We ran DFT (PBE) on LuTlTe2 in No. 166 and found that its ρ_calc is 7.69 g cm⁻³, its energy above the convex hull of competing phases is -53 meV atom⁻¹ and its cohesive energy (E_coh) is 3.74 eV atom⁻¹. When it is measured, the density is 7.73 g/cm³ (α-NaFeO2 type, X-ray density).
When PtIrTm in No. 74 is calculated with DFT (PBE), the ρ_calc is 16.96 g cm⁻³ and the total density of states (TDOS) at E_F is 0.76 per eV per atom.